BaTiO3(001) thin-film capacitor (polar tetragonal P4mm phase) with VN(001) electrodes at zero bias (short circuit), 17 cation planes thick, ending in BaO, rock-salt VN strained to fit the film, abrupt single-domain model
functional: r²SCAN+rVV10
remark: not checked against measurements
lower principal misfit strain in the electrode fitted to the film (+ tensile, − compressive): -3.2 %
electrode ε_1 (higher principal value, matched to film, tensile +): -3.2 %

a shorted capacitor of polar (Pca21) Hf0.5Zr0.5O2 (001) between Zr(0001) electrodes, 8 cation planes thick, ordered alloy, hcp Zr strained to fit the film, abrupt single-domain model, polarization counted from cubic fluorite
functional: r²SCAN+rVV10
remark: not checked against measurements
lower principal misfit strain in the electrode fitted to the film (+ tensile, − compressive): -6.6 %
electrode ε_1 (higher principal value, matched to film, tensile +): -6.4 %